First-principles data

Within r2SCAN+rVV10, HgMgSe2 (Pmmn) (remark: doubtful) is found to have a refractive index at 589 nm of 3.393 and an extinction coefficient at 589 nm of 1.664. Within r²SCAN, CaSn$_{2}$Se$_{3}$ (P$\bar{3}$m1, trigonal) (remark: doubtful: two programs disagree under PBEsol) is found to have a refractive index at 589 nm of 4.568. Ta$_{3}$C (Cmcm, orthorhombic) was studied in r²SCAN (remark: doubtful: two programs disagree under PBEsol), where its refractive index at 589 nm equals 3.745, its extinction coefficient at 589 nm equals 3.299 and its extinction coefficient at 193 nm equals 2.577. Within GGA-PBEsol, Ta$_{3}$W$_{2}$Mo$_{3}$ (Pmmm, orthorhombic) ((001) plane strained biaxially by +2%) (remark: doubtful: two programs disagree under PBEsol) is found to have a refractive index at 589 nm of 3.114, an extinction coefficient at 589 nm of 3.032 and an extinction coefficient at 193 nm of 2.870.